First-principles data

## Ta (Im-3m)
AM05 results
compression modulus: 213 GPa
experimental value: bulk modulus = 196.3 GPa (bcc, polycrystal, 298 K)

## Zn2Mn2N (Cmmm)
AM05 results
magnetic moment per atom: 0.00 μ_B/atom